Computed values

Within PBEsol, monoclinic tin silicide (SnSi11) (Cm, monoclinic) is found to have a Voigt–Reuss–Hill shear modulus of 55.97 GPa, a Young's modulus (Voigt–Reuss–Hill average) of 138.2 GPa, a Hill-averaged Poisson ratio of 0.235 and an estimated Vickers hardness (empirical correlation) of 8.451 GPa.